{"formula": "Li2B3O4F3", "sg": "P212121", "xc": "r2SCAN", "splitting of the top two valence bands [eV]": 0.00}